Calculated properties

| formula | method | remark | forward barrier E$_{a}$,fwd, referenced to the adsorbed reactant [eV] |
|---|---|---|---|
| the reaction PF2O* → PF2* + O* on Ru(0001) | r2SCAN+rVV10//rev-vdW-DF2 | the same calculation in rev-vdW-DF2 missed its lab check | 1.25 |